First-principles data

Q: What does r2SCAN meta-GGA give for rhombohedral Y8GeP3S4 [R-3m]?
A: The bare Drude plasma energy is 4.52 eV, the smallest principal Drude plasma energy ħω_p is 4.43 eV, the first (lowest) plasmon energy is 1.40 eV, the width of the transparent region above the plasmon frequency is 0.00 eV, the opaque-surface solar absorptance α_sol is 59 % and the visible transmittance T_vis at a film thickness of 10 nm is 61 %.

Task: estimate the r2SCAN meta-GGA result for tetragonal Ca2ZrPt3Ge4 [P-4m2].
Answer: volume 19.7 Å³ per atom